Computed values

1. B2 C1 Ca1 Pt2 (I4/mmm), neutral antisite C on the B sublattice (C_B), 30-atom cell: DFT-HSE06 electronic DOS in a window of about ±0.4 eV centered on the Fermi energy 0.137 states/eV per atom
2. calcium rhodium tin antimonide (Ca2Rh4Sn3Sb) (P-4m2), neutral missing Sn atom (v_Sn) (4-fold site), 30-atom cell: MVS electronic DOS in a window of about ±0.4 eV centered on the Fermi energy 0.501 states/eV per atom
3. Pb2HgS3 (C2/m), (001) surface, 12.0 Å film: DFT-HSE06 calculated minimum direct band gap 2.013 eV
4. Nb2CoNi3 (P63/mmc), (10-10) surface, 8.2 Å film: DFT-r2SCAN (remark: doubtful) γ_surf 2.46 J/m²
5. CoCu2Al8 (C2/m): HSEsol calculated band gap 0.00 eV
6. UNI (P4/nmm), sheet, 2 layers: rVV10+SOC net magnetization 0.57 μB/atom
7. Y-Pd-Ag-Ga compound Y4PdAg2Ga (R-3m), (10-10)-oriented surface, 7.2 Å film: DFT-r2SCAN γ_surf 1.19 J/m²
8. francium copper fluoride (Fr2CuF5) (P4/mmm): DFT-r2SCAN electronic DOS in a window of about ±0.4 eV centered on the Fermi energy 0.247 states/eV per atom, spin polarization P close to the Fermi level 46.35 %
9. titanium copper antimonide (TiCuSb) (I4/mmm): PET-MAD-S 1.6 (machine-learned potential) formation energy per atom -0.30 eV atom⁻¹
10. MgCN2 (magnesium cyanamide) (I-42d), (110)-oriented surface, 6.3 Å film: DFT-r2SCAN γ_surf 0.38 J/m²
11. nickel bismuth fluoride (NiBi2F8), Sn dopant on a Bi site (Sn_Bi) in a sheet, 1 in 6: DFT-r2SCAN (remark: not the ground state) net spin magnetisation per cell 7 μ_B, largest local magnetic moment (spin contribution) 1.753 μ_B
12. ZnO (I4cm), (110) surface, 9.0 Å film: DFT-r2SCAN VBM depth below vacuum 6.15 eV [expt.: ZnO (P63mc): ionisation energy 8 eV (approximate)]
13. Pb5 S1 Te4 (R-3m), (11-20)-oriented surface, 9.0 Å film: DFT-PBEsol calculated band gap 0.88 eV
14. Ba2SrFeSn2O9 (P3m1): HISS net magnetization 0.27 μB/atom
15. InBi (P63mc), (11-20) surface, 9.5 Å film: PET-MAD-S 1.6 (machine-learned potential) γ_surf 0.31 J/m²
16. Al2 Ga3 P3 Sb2 (Imm2): HISS calculated band gap 1.20 eV
17. C1 Ge1 Si1 (I-4m2): DFT-HSE06 electronic DOS in a window of about ±0.4 eV centered on the Fermi energy 0.070 states/eV per atom
18. La4 Mn2 Ni1 Pt5 Si8 (Fmm2): DFT-PBEsol net magnetization 0.26 μB/atom
19. Nb-Mo-Ru compound Nb2MoRu (P4/mmm), neutral missing Ru atom (v_Ru), 32-atom cell, from the pure elements: DFT-PBEsol ΔEf 2.73 eV
20. Pd3Ni7 (C2/m): DFT-HSE06 (remark: doubtful: it includes the strain energy of another functional's geometry) formation energy per atom -0.17 eV atom⁻¹
21. Fe-Pd-In compound FePd6In (P4/mmm), Mn dopant on a Fe site (Mn_Fe), 1 in 4: PET-OMat-S (machine-learned potential) energy of substitution -0.57 eV
22. lithium indium aluminum selenide (Li2InAlSe4) (I-42m), Ti dopant on an In site (Ti_In), 1 in 4: r²SCAN+rVV10 calculated widest DOS gap near the Fermi level EF 1.015 eV, calculated occupied-unoccupied gap 0.756 eV
23. rubidium sodium mercury fluoride (Rb2NaHgF6) (I4/m), Cs dopant on a Rb site (Cs_Rb), 25% Cs: DFT-PBEsol (remark: doubtful: the average over energy may be far from the value at the Fermi level itself, and can even change the other way) electronic DOS in a window of about ±0.4 eV centered on the Fermi energy 0.504 states/eV per atom
24. Ni2Si (dinickel silicide) (P4/nmm), (100)-oriented surface, 8.5 Å film: r²SCAN+rVV10 E_vac − EF 4.89 eV [expt.: Ni2Si (Pnma): work function 4.94 eV]
25. orthorhombic CaTiO3 (Pnma), (001) surface, 8.0 Å film: HSEsol calculated minimum direct band gap 3.706 eV [expt.: bulk CaTiO3 (orthorhombic perovskite, Pnma): smallest direct gap 3.5 eV (Gamma-Gamma, approximate)]
26. ZrAuZn2, (110) film, about 9 Å thick, with Ag for the outermost Zn: DFT-r2SCAN E_vac − EF 4.27 eV
27. titanium vanadium nitride (Ti5VN3) (Cmmm), Fe dopant on a vanadium site (Fe_V), 1 in 4: DFT-r2SCAN spin polarization P close to the Fermi level -1.37 %, largest local magnetic moment (spin contribution) 2.862 μ_B
28. MoO3-II (P21/m), Cd substituting for Mo, 1 in 8: rMS-RPBEl (remark: doubtful: it includes the strain energy of another functional's geometry) energy of substitution 9.86 eV
29. PuOF (plutonium oxyfluoride) (P4/nmm), (100)-oriented surface, 7.8 Å film: DFT-HSE06 largest local magnetic moment (spin contribution) 4.273 μ_B
30. cerium copper germanide (CeCuGe) (P6_3/mmc), neutral missing Ce atom (v_Ce), 24-atom cell, from the pure elements: SevenNet-0 (machine-learned potential) ΔEf 2.69 eV
31. scandium niobium oxide (Sc6NbO12) (R-3): DFT-r2SCAN electronic DOS in a window of about ±0.4 eV centered on the Fermi energy 0.590 states/eV per atom
32. Fe4CoPd2Ni (P4/mmm), neutral Ni vacancy, 32-atom cell: DFT-PBEsol electronic DOS in a window of about ±0.4 eV centered on the Fermi energy 0.994 states/eV per atom, spin polarization P close to the Fermi level -45.45 %, net spin magnetisation per cell 54.35 μ_B, largest local magnetic moment (spin contribution) 2.809 μ_B